Q: What does DFT (PBEsol) give for the BaPtSb (112̄0) surface (#187) (4.5 Å thin film)?
A: The DOS within ~0.2 eV of EF is 0.902 states/eV per atom.

Task: estimate the optB88-vdW result for a sheet of YNbSe4 (P2/m) (1 layer).
Answer: DOS within ~0.2 eV of EF 0.158 states/eV per atom